[r2SCAN] MgCo2B2 (#70): reflectance at 450 nm = 41 %, reflectance at 550 nm = 44 %, reflectance at 633 nm = 52 %, reflectance at 650 nm = 53 %
[r2SCAN] Hf4PdAl (#97): reflectance at 450 nm = 49 %, reflectance at 550 nm = 56 %, reflectance at 633 nm = 60 %, reflectance at 650 nm = 62 %
[r2SCAN] YNi2Ge3 (#139): reflectance at 450 nm = 47 %, reflectance at 550 nm = 45 %, reflectance at 633 nm = 49 %, reflectance at 650 nm = 49 %
[r2SCAN] LaCo3Ge2 (#194): reflectance at 450 nm = 47 %, reflectance at 550 nm = 48 %, reflectance at 633 nm = 52 %, reflectance at 650 nm = 53 %